{"formula": "CaAu2SnGe", "sg": "#129", "xc": "r²SCAN", "ε″ (interband, 3 eV)": 16, "ε″ (interband, 5 eV)": 6.1}
{"formula": "Co4AgGa5", "sg": "P4/mmm", "xc": "r²SCAN", "orbital-resolved DOS at EF for Co 3d (eV⁻¹ per Co atom)": 0.45, "orbital-resolved DOS at EF for Ag 4d (eV⁻¹ per Ag atom)": 0.040, "orbital-resolved DOS at EF for Ga 4s (eV⁻¹ per Ga atom)": 0.033, "orbital-resolved DOS at EF for Ga 4p (eV⁻¹ per Ga atom)": 0.13}
{"formula": "Hf5Co2Au", "sg": "#140", "xc": "r²SCAN", "mean atoms-in-molecules (AIM) charge on Hf [e]": 1.25, "mean atoms-in-molecules (AIM) charge on Co [e]": -1.96, "mean atoms-in-molecules (AIM) charge on Au [e]": -2.31}
{"formula": "VAsO2Br", "sg": "#11", "xc": "HSE", "calculated smallest direct band-gap energy Eg,dir [eV]": 3.66}
{"formula": "C10H11CoNO8", "sg": "#4", "xc": "r2SCAN+rVV10", "magnitude of the Co quadrupole coupling constant [MHz]": 100, "highest Co NQR frequency [MHz]": 20.4}
{"formula": "RaScF5", "sg": "#63", "xc": "r²SCAN", "electron m* (∥ c) [mₑ]": 2.6, "electron effective mass me* along the a direction [mₑ]": 26}
{"formula": "FeRh2IrO8", "sg": "Cmmm", "xc": "r2SCAN+U", "electric field gradient Vzz at Fe [×10²¹ V/m²]": 4.42, "asymmetry parameter of the electric field gradient at Fe": 0.53, "electric field gradient Vzz at Rh [×10²¹ V/m²]": -6.71, "asymmetry parameter of the electric field gradient at Rh": 0.18}
{"formula": "TlAcBi2O6", "sg": "R3", "xc": "r²SCAN", "splitting of the top two valence bands [eV]": 0.14}
{"formula": "La8SbP3Te4", "sg": "#166", "xc": "r2SCAN+rVV10", "real relative permittivity (n² − k²) at 633 nm": 7.5, "imaginary dielectric function ε2(633 nm)": 2.3}
{"formula": "Ba7Bi4O", "sg": "#12", "xc": "r2SCAN+rVV10 shifted to the HSE06 gap", "calculated absorption threshold measured from the band-gap energy [eV]": 0.13, "threshold energy for direct absorption of 10 per micrometer [eV]": 1.68, "absorption coefficient at 589 nm from direct transitions [per μm]": 13, "ideal solar cell efficiency for a 0.5 μm thick absorber with direct absorption only [%]": 29.8}
{"formula": "PtCu14Au", "sg": "#38", "xc": "r²SCAN", "platinum 5d occupation number per atom": 9.2, "band center ε_5d − EF of occupied Pt states [eV]": -3.45, "copper 3d occupation number per atom": 9.8, "band center ε_3d − EF of occupied Cu states [eV]": -2.83, "gold 5d occupation number per atom": 9.7, "band center ε_5d − EF of occupied Au states [eV]": -5.36}
{"formula": "SrCaLaBiO6", "sg": "#7", "xc": "r²SCAN", "stiffness coefficient c46 [GPa]": 3.4}
{"formula": "SrAg2In2", "sg": "#139", "xc": "r²SCAN", "CIE L*": 90, "color coordinate a*": -3, "b* coordinate in CIELAB colour space": 16, "C*": 17}
{"formula": "K2AgPu2S6", "sg": "#12", "xc": "r2SCAN+rVV10", "conduction-band effective mass along b [mₑ]": 1.0, "electron effective mass me* along the a direction [mₑ]": 3.8}
{"formula": "Ca4CuAl3", "sg": "Pmm2", "xc": "r²SCAN", "average volume per atom [Å³ per atom]": 27}
{"formula": "Mg3Ni9C2P", "sg": "#164", "xc": "r²SCAN", "average volume per atom [Å³ per atom]": 12}
{"formula": "Heusler ScPd2Pb", "xc": "r²SCAN", "remark": "metallic, and in good metals electrons carry most of the heat", "B/G": 4.45, "longitudinal sound velocity vL [km/s]": 3.88, "shear sound velocity [km/s]": 1.61, "vm [km/s]": 1.82, "Debye characteristic temperature [K]": 206, "minimum lattice contribution to the thermal conductivity [W/(m K)]": 0.57}
{"formula": "CaB2O4-I", "xc": "r²SCAN", "band gap pressure coefficient [meV/GPa]": 80.4, "calculated derivative of the band gap with respect to ln V [eV]": -5.79, "calculated V(∂Eg^dir/∂V) [eV]": -5.79, "incompressibility K [GPa]": 72.0}
{"formula": "Ba3LaYS6", "sg": "#167", "xc": "r2SCAN+rVV10", "magnitude of the S quadrupole coupling constant [MHz]": 2.26, "highest S NQR frequency [MHz]": 1.22}
{"formula": "Cs3AcNp2Te6", "sg": "C2/m", "xc": "r2SCAN+rVV10 shifted to the HSE06 gap", "refractive index at 589 nm nearly normal to the ab plane": 2.46, "refractive index at 589 nm in a direction 8° from the a axis": 2.76, "refractive index at 589 nm for light polarized along b": 3.10}
{"formula": "TaRhPt4", "sg": "#12", "xc": "r²SCAN", "electronic DOS at the Fermi energy [per eV per atom]": 0.78}
{"formula": "NbVSb4", "sg": "#8", "xc": "r²SCAN", "incompressibility K [GPa]": 84.6}
{"formula": "Ba2SrAl2Si2", "sg": "#71", "xc": "r²SCAN", "free-carrier plasma energy without interband screening [eV]": 2.15, "minimum unscreened ħω_p over polarizations [eV]": 0.63, "energy of the lowest plasmon mode [eV]": 10.87, "percentage of solar radiation absorbed by an opaque slab [%]": 59, "visible light transmittance of a 10 nm film [%]": 33, "hyperbolic bandwidth [eV]": 0.27}
{"formula": "Nd2GeO5", "sg": "#14", "xc": "r²SCAN", "neodymium 5d occupation number per atom": 1.2, "neodymium 5d band centre (filled states only, valence band top at zero) [eV]": -2.18, "germanium 4s occupation number per atom": 0.6, "germanium 4s band centre (filled states only, valence band top at zero) [eV]": -6.48, "germanium 4p occupation number per atom": 1.0, "germanium 4p band centre (filled states only, valence band top at zero) [eV]": -3.59}
{"formula": "MoP2O7", "sg": "#4", "xc": "HSE", "calculated smallest direct band-gap energy Eg,dir [eV]": 2.04}
{"formula": "Zn2Ge3O8", "sg": "C2/m", "xc": "r2SCAN shifted to the HSE06 gap", "refractive index nearly perpendicular to (100) at a wavelength of 589 nm": 1.86, "principal refractive index at 589 nm (axis inclined 8° to c)": 1.90, "refractive index at 589 nm for light polarized along b": 1.91}
{"formula": "Sc5CoRu4", "sg": "#123", "xc": "r²SCAN", "electric field gradient Vzz at Co [×10²¹ V/m²]": -0.35, "asymmetry parameter of the electric field gradient at Co": 0.00, "magnitude of the Co quadrupole coupling constant [MHz]": 3.58, "highest Co NQR frequency [MHz]": 0.766}
{"formula": "KCeZnTe3", "sg": "#63", "xc": "r2SCAN+rVV10 shifted to the HSE06 gap", "calculated absorption threshold measured from the band-gap energy [eV]": 0.74, "threshold energy for direct absorption of 10 per micrometer [eV]": 3.46, "absorption coefficient at 589 nm from direct transitions [per μm]": 0.00, "ideal solar cell efficiency for a 0.5 μm thick absorber with direct absorption only [%]": 5.0}
{"formula": "KCa2PuO6", "sg": "#146", "xc": "r2SCAN+U", "magnetic moment on the plutonium atom [μB]": 1.27}
{"formula": "Ru4AlSi3", "sg": "#139", "xc": "r²SCAN", "B0 [GPa]": 269}
{"formula": "Y3VO5(OH)3", "sg": "P21/m", "xc": "r2SCAN+U", "electric field gradient Vzz at V [×10²¹ V/m²]": 11.7, "asymmetry parameter of the electric field gradient at V": 0.06, "magnitude of the V quadrupole coupling constant [MHz]": 14.7, "highest V NQR frequency [MHz]": 3.14}
{"formula": "C13H11N7O3", "sg": "#13", "xc": "r2SCAN+rVV10", "electron DOS effective mass [mₑ]": 7.8, "effective density of states for electrons at T = 300 K [cm⁻³]": 5.4e+20, "energy separation to the next conduction band [eV]": 0.00, "density of states effective mass of holes [mₑ]": 21, "valence-band effective DOS at 300 K [cm⁻³]": 2.4e+21, "splitting of the top two valence bands [eV]": 0.00}